Computed values

Calculations on AgIn2AsSe2 in I-4m2, No. 119 with PET-OMAD-S (machine-learned potential) yield a formation energy from the elements of -0.30 eV atom⁻¹.

Calculations on RuNi2Ga3 in P4/mmm, No. 123 with HSE06 yield a formation energy from the elements of -0.47 eV atom⁻¹.